DFT results

| Compound | Symmetry | Case | Functional | Remark | Result |
|---|---|---|---|---|---|
| theta-Al2O3 | C2/m | N on O's site next to interstitial H, charge +1, spin 1/2, on the O site with 3 Al at a mean 1.79 Å, about C1 symmetry | PBEsol on HSE06 geometries | this charge is never the stable one | net spin magnetization summed over all Al sites 0.01 electrons; net spin magnetization summed over all H sites 0.00 electrons; net spin magnetization summed over all N sites 0.78 electrons; net spin magnetization summed over all O sites 0.21 electrons |
| 3C-silicon carbide | - | C_Si-Al_Si complex, 3C structure, spin-1/2 center with net charge 0 and roughly Cs symmetry | PBEsol on HSE06 geometries | - | net spin magnetization summed over all Al sites 0.04 electrons; net spin magnetization summed over all C sites 0.89 electrons; net spin magnetization summed over all Si sites 0.07 electrons |
| w-aluminum nitride | - | V_N-Y_Al complex, charge q = -1, electron spin 1, symmetry ≈ Cs | r²SCAN on HSE06 geometries | the ground state is unsure | net spin magnetization summed over all Al sites 1.01 electrons; net spin magnetization summed over all N sites 0.50 electrons; net spin magnetization summed over all Y sites 0.49 electrons |
| monoclinic hafnia | P21/c | Li_i-Al_Hf complex, q = +1, S = 1/2, approximately C1 symmetry | r²SCAN on HSE06 geometries | - | net spin magnetization summed over all Al sites -0.01 electrons; net spin magnetization summed over all Hf sites -0.01 electrons; net spin magnetization summed over all Li sites 0.00 electrons; net spin magnetization summed over all O sites 1.02 electrons |
| wurtzite gallium nitride | - | Mn_Ga-Al_Ga complex, q = -1, S = 5/2, approximately C1 symmetry | HSE06 | - | net spin magnetization summed over all Al sites 0.01 electrons; net spin magnetization summed over all Ga sites 0.10 electrons; net spin magnetization summed over all Mn sites 4.57 electrons; net spin magnetization summed over all N sites 0.32 electrons |
| beta-silicon nitride | - | Mg_Si-Al_Si complex, q = 0, S = 1/2, approximately C1 symmetry | PBEsol on HSE06 geometries | - | net spin magnetization summed over all Al sites 0.00 electrons; net spin magnetization summed over all Mg sites 0.00 electrons; net spin magnetization summed over all N sites 1.01 electrons; net spin magnetization summed over all Si sites 0.00 electrons |
| diamond (carbon) | - | N_C-Al_C complex, -1 charge state, S = 1/2, symmetry close to Cs | DD-PBE0 on HSE06 geometries | - | net spin magnetization summed over all Al sites 0.00 electrons; net spin magnetization summed over all C sites 0.79 electrons; net spin magnetization summed over all N sites 0.21 electrons |
| h-boron nitride | - | Be_B-Al_B complex, at the experimental lattice, charge +1, S = 1, approximate C1 symmetry | DD-PBE0 on HSE06 geometries | - | net spin magnetization summed over all Al sites 0.00 electrons; net spin magnetization summed over all B sites -0.06 electrons; net spin magnetization summed over all Be sites 0.00 electrons; net spin magnetization summed over all N sites 2.06 electrons |